Simulation summary

An O atom (neighbours Ga at 1.82 Å (which has 3 O), Zn at 1.92 Å (4 O), In at 2.24 Å (6 O); 1.96 Å from the defect) at an O vacancy (charge +1; the missing O was bonded to 1 Ga and 2 Zn; nearest metals Ga at 1.5 Å, Zn at 1.8 Å, Zn at 2.1 Å, Zn at 3.4 Å and Ga at 3.6 Å) in a-InGaZnO4 at a low density of 5.24 g/cm³ was studied in LAK on r2SCAN geometries (remark: not checked against measurements; a learned potential made the glass; this form is never the stable one in HSE06), where its isotropic component of the ¹⁷O hyperfine tensor equals -50.9 MHz, its ¹⁷O hyperfine tensor eigenvalue closest to zero equals -38.1 MHz, its ¹⁷O hyperfine coupling A_yy (intermediate-magnitude principal value) equals -38.7 MHz and its largest-magnitude ¹⁷O A-tensor principal component equals -76.0 MHz.